Calculated properties

## the second transition state in the aqueous oxidation of the Si-Ge bond of Si(OH)3-Ge(GeH3)3 (a cluster model of SiGe) by peracetic acid, 3 further explicit waters, etchant at 1 mol/L, multistep oxidation; at this point: H transfer
B3LYP-D4/C-PCM results
Si-Ge distance (bond to the leaving group): 2.420 Å
magnitude of the imaginary frequency: 568 cm-1

## second intermediate in the aqueous cleavage of the Si-Ge bond of SiH2-Ge on an edge of a ten-atom cage cut from silicon and capped with H, as on a (100) face, with Si elsewhere (a cluster model of SiGe) by F⁻, 3 further explicit waters, etchant at 1 mol/L, associative path; at this point: with the bond broken and a new group on the center
B3LYP-D4/C-PCM results
Si-Ge distance (bond to the leaving group): 3.562 Å
Si-F distance (new bond): 1.666 Å
angle between the new bond and the bond to the leaving group: 165 degrees

## second saddle point along the reaction coordinate for Si–Ge cleavage by HF2⁻ in water (SiGe modeled as a Si(OH)F2-GeH3 cluster), 3 further explicit waters, etchant at 1 mol/L, associative path; at this point: Si-F forms and 4 H transfers
B3LYP-D4/C-PCM results
Si-Ge distance (bond to the leaving group): 2.440 Å
magnitude of the imaginary frequency: 201 cm-1
Si-F distance (forming bond): 2.189 Å
angle between the forming bond and the bond to the leaving group: 87 degrees

## second intermediate in the aqueous cleavage of the Si-Ge bond of SiH2-Ge on an edge of a ten-atom cage cut from silicon and capped with H, as on a (100) face, with Si elsewhere (a cluster model of SiGe) by HF2⁻, 3 further explicit waters, etchant at 1 mol/L, associative path; at this point: with the bond broken and a new group on the center
B3LYP-D4/C-PCM results
Si-Ge distance (bond to the leaving group): 3.517 Å
Si-F distance (new bond): 1.665 Å
angle between the new bond and the bond to the leaving group: 162 degrees